First-principles data

[PBE0-D3(BJ)] gas-phase reaction CH3CHO → CH3 + HCO: reaction enthalpy at 298 K = 352.2 kJ/mol, reaction entropy at 298 K and 1 bar = 157 J/(mol K)